First-principles data

compound; functional; surface energy per unit area [J/m²]; potential for clearing [eV]; distance to the nearest phase boundary [eV]; segregation energy E_seg [eV]
As incorporated in Si(001) under Sb exposure with Δμ(Sb) = −0.65 eV; LDA; 1.14; -0.909; 0.26; -1.14